DFT results

* Sc4RhInGa2 (R-3m), (10-10) face, 6.8 Å film: HSE12s work function Φ 3.52 eV
* Ti5In (P-62m), (10-10) face, 17.5 Å film: BEEF-vdW work function Φ 3.33 eV
* Ta2SnSe4 (Imm2), (100) face, 8.5 Å film: vdW-DF2 work function Φ 4.47 eV
* Ta2MoS5Se, nanosheet: r²SCAN (remark: doubtful) work function Φ 6.00 eV
* Au4CuGa (Cmmm), (100) face, 8.3 Å film: r²SCAN (remark: doubtful) work function Φ 4.82 eV
* MoMnAs, (110) film, about 8 Å thick (on the ordered crystal's own axes), with Ti for the outermost Mn: r²SCAN work function Φ 3.55 eV
* Ag3Cu2 (P4/nmm), (101) surface, 11.2 Å film: HSE06 work function Φ 4.15 eV
* UFe2CSi (Cmcm), (100) surface, 7.3 Å film: LDA work function Φ 4.60 eV
* IrPTe (P21/c), (001) face, 6.0 Å film: PBEsol work function Φ 4.74 eV
* Pd3AuSb8 (R-3), (0001) face, 11.3 Å film: HSE06 work function Φ 4.43 eV
* PdAu3In2 (C2/m), (001) face, 8.9 Å film: r²SCAN work function Φ 4.33 eV
* TaNi2Al, (110)-oriented film, about 13 Å thick, with Fe for the outermost Ni: r²SCAN (remark: doubtful) work function Φ 4.53 eV